* Fe3Co (Cmme): r2SCAN m(Co) 2.07 μ_B
* NpZn3As3 (R-3): r2SCAN m(Np) 3.73 μ_B
* CsCrGeTe3 (P21/m): r²SCAN+rVV10 m(Cr) 3.17 μ_B
* FeCoNi6 (P4/mmm): r2SCAN m(Fe) 3.17 μ_B, m(Co) 2.09 μ_B